DFT results

r²SCAN predicts that the indium telluride In$_2$Te$_5$ (space group C2/m, monoclinic) (remark: doubtful: it relaxed to a cell whose proportions differ from the given one's by over 8%) has a formation energy of -0.1 eV/atom. In experiments on In2Te5 (phase not stated), the formation enthalpy is -175.3 kJ/mol (298.15 K).